DFT results

- layered hexagonal AlN alloyed with Sr and Ge (8.33% and 8.33% of the cation sublattice, respectively), flat layers imposed, relaxed lattice parameters and positions (zero stress), one Al40Sr4Ge4N48 SQS, no configurational averaging: r2SCAN+rVV10 (remark: not checked against measurements) cell length a 3.374 Å, lattice parameter c 4.289 Å
- GaN in the layered hexagonal phase constrained to stay flat, with As replacing 2.08% of the anions, fully relaxed Ga48N47As supercell: r²SCAN (remark: the same calculation in HSE06 missed its lab check) computed bandgap energy (counting any defect levels) 1.7 eV
- H-terminated Si(100)-(2×1) (one H per dimer atom), band of the symmetric B-Cl stretch of Cl bonded to B (mixed with the Si-B stretch of B bonded to two Cl and Si; the higher in wavenumber of 2 such; one mode per cell) at the reacting site after the step Si-H* + BCl3 → Si-BCl2* + HCl, 1.2 nm² per periodic cell: r2SCAN+rVV10 (remark: not checked against measurements; the product may have lower forms) surface-normal component of the infrared intensity per cell 48 km/mol
- bare Cu(100), C atom (in CH3In; bonded to 3 H and In) of reacted InMe3 (split into CH3In (on Cu) and 2 × CH3 (on Cu)), coverage 0.99 per nm²: PBEsol ΔSCF on r2SCAN+rVV10 geometries (remark: not checked against measurements; other products may be lower; a charge-transfer final state, so the main line may lie higher) C 1s CLS (ref.: C bonded to 3 H and In in InMe3 gas, WF of adsorbate-free surface added) -0.85 eV
- hydroxyl-covered m-HfO2(-111) with terminal OH at 2.3/nm², bridging OH at 2.3/nm² and H2O at 2.3/nm², surface O atom (bonded to H and Hf, and to Ga of the adsorbate; accepting an H bond from O; 0.3 Å below the adsorbate-free surface's top heavy atom) beside the adsorbed product of the step O-H* + GaMe3 → O-GaMe2* + CH4, surface coverage 0.76 nm⁻²: r2SCAN on r2SCAN+rVV10 geometries (remark: the product may have lower forms) initial-state Bader charge of O (no core hole) -1.31 e, O Bader charge (core-hole state, incl. hole charge) -0.93 e
- zinc blende ZnO with Zr on 4.17% of the cation sites and compensating vacancies on 4.17% of the cation sites, stress-free, one quasi-random Zn44Zr2O48 cell: LDA (remark: the same calculation in HSE06 missed its lab check) computed bandgap energy (counting any defect levels) 0.6 eV
- SiMe2(NMe2)2 adsorbed on bare In0.5Ga0.5As(110), non-dissociative adsorption, θ = 0.69 nm⁻²: r2SCAN+rVV10 (remark: this method missed its lab check; the alloy is an ordered stand-in) ΔE_ads (negative means binding) -1.21 eV
- cubic BN (F-43m) doped with S on 6.25% of the N sites (5.3×10²¹ cm⁻³), neutral dopants in a periodic supercell, undoped r2SCAN lattice parameters, without SOC: LAK on r2SCAN geometries (remark: not checked against measurements) ΔE_C on doping, lowest sublevel of the split edge -0.649 eV, spectral weight of the lowest level formed by splitting of the conduction band edge E_c 32 %, shift with doping of the next-to-lowest level of the split conduction band minimum (CBM) -0.420 eV, unfolded spectral weight of the second-lowest component of the split conduction band minimum 66 %
- initially bare W(110), then modified (added F: 7.1 per nm²), recoil ejection of WF from the surface, kick along the outward normal to the group WF as a whole with ligands that it shared with its neighbours, which has 10 W-W, 1 W-F and 1 F-W bonds to the surface and whose W lies 1.55 Å below the highest atom, 0.85 nm² cell at 0 K, one trajectory after a recoil of 11.99 eV: r2SCAN molecular dynamics normal kinetic energy of WF at 180.44 fs 0.83 eV, normal kinetic energy of WF at 249.09 fs 0.36 eV
- hexagonal lanthanum oxide, F on the O site complexed with Sr on the La site, charge +1, spin 1/2, on the O site with 6 La at a mean 2.73 Å, about C1 symmetry, nucleus: Sr with 6 O at 2.38 to 2.83 Å and 1 F at 2.82 Å, part of the defect, 2.83 Å from the atom with the most spin: PBEsol on HSE06 geometries (remark: a lower, rearranged state exists; the isotropic part lacks core polarization) isotropic HFC of ⁸⁷Sr 3.20 MHz, axial part (A∥ − A_iso)/2 of the ⁸⁷Sr hyperfine interaction -0.53 MHz
- a-HfO2 on a-InGaZn4O7, Ga atom (bonded to 4 O at 1.83 to 1.94 Å; 2.8 Å from the defect's centre; 4.4 Å into the amorphous InGaZn4O7 from the interface) at an O vacancy (charge +2; 2.7 Å into the amorphous InGaZn4O7 from the interface) in a stack: PBEsol ΔSCF on HSE06 geometries (remark: atoms' shifts narrowly missed their lab check; one small model of the interface; includes a wider rearrangement of the stack) Ga 2p chemical shift from the average binding energy in the bulk-like region of the amorphous InGaZn4O7 in the absence of the defect 0.15 eV, initial-state contribution to the Ga 2p core-level shift relative to the mean line position inside defect-free amorphous InGaZn4O7 0.23 eV, final-state contribution to the Ga 2p core-level shift relative to the mean line inside defect-free amorphous InGaZn4O7 -0.08 eV
- solid Pd(C11H11N2)(acac) (C11H11N2 has SMILES Cc1cc(C)c(-c2ccccn2)[n-]1), 8 formula units per primitive cell of the P21/c molecular crystal: rev-vdW-DF2 volumetric mass density 1.688 g/cc, cell edge length parallel to the unique axis 12.624 Å
- osmium in P63/mmc, Pt diffusion via vacancies, Os-site substitutional–vacancy pair, vacancy also on the Os site: optB86b-vdW on r2SCAN geometries (remark: not checked against measurements) in-plane migration barrier, (001) plane 3.11 eV, upper limit on the migration energy for diffusion in all three dimensions 3.29 eV, highest saddle-point energy for solute jumps, relative to the most stable solute–vacancy pair 2.41 eV, solute–vacancy binding energy (positive = attractive) 0.39 eV
- tetragonal germanium dioxide, Zn on the Ge site, charge -1, spin 1/2, about D2h symmetry, nucleus: O with 3 Ge at 1.87 to 1.91 Å, 4.43 Å from the atom with the most spin, mean of 8 alike: r2SCAN on HSE06 geometries e²qQ/h for ¹⁷O 7.63 MHz, Voronoi spin population of the atom 0.017 electrons
- niobium diboride in P6/mmm, V_B–F complex: RPBE on rescaled r2SCAN geometries (remark: not checked against measurements; the real crystal is probably full of vacancies, unlike this ideal one) log₁₀ c_v for 50% F trapping at 100 °C (c_v in vacancies per host atom) -30.8, log₁₀ c_v for 50% F trapping at 400 °C (c_v in vacancies per host atom) -17.5, log₁₀ c_v for 50% F trapping at 800 °C (c_v in vacancies per host atom) -11.3
- anatase (titanium dioxide), Cr on the Ti site, charge +1, spin 1/2, about Cs symmetry, nucleus: Ti with 6 O at 1.87 to 2.02 Å, 3.0 Å from the atom with the most spin, mean of 2 alike: HSE06 Voronoi spin population of the atom 0.007 electrons, s contribution to the site's PAW-sphere spin magnetisation 0.002 electrons, l = 1 component of the spin population in the atom's PAW sphere 0.002 electrons, N_d↑ − N_d↓ in the atom's PAW sphere 0.005 electrons